Task: estimate the r²SCAN result for a Ga atom (bonded to 4 O; 3.23 Å from the defect) at interstitial H (charge -1; as H on metal; nearest metals In at 1.9 Å, In at 2.0 Å, Zn at 2.2 Å, Ga at 3.2 Å and Zn at 3.3 Å) in a-InGaZnO4 at a low density of 5.53 g/cm³ (remark: such values missed their lab check; a learned potential made the glass; usually not the lowest form at this charge).
Answer: quadrupole coupling C_Q of ⁷¹Ga -10.4 MHz and field-gradient asymmetry η 0.48